At the hybrid DFT (HSE06) level, Mg3HfRh8 [P3m1] (remark: doubtful: it includes the strain energy of another functional's geometry) shows an energy of formation of -0.50 eV per atom.

At the SevenNet-0 (machine-learned potential) level, Mn2NiIn3 [P4/mmm] (+2% biaxial strain in the (110) plane) shows a volume of 17.6 Å³ per atom.

According to hybrid DFT (HSE06), Sr<sub>2</sub>Ca<sub>2</sub>SbBiO [I4mm] has an energy of formation of -1.73 eV per atom.

At the PET-OMat-S (machine-learned potential) level, Co<sub>6</sub>PdRu [Pmm2] shows a lowest optical phonon at the zone centre (negative if imaginary) of 101.2 cm⁻¹.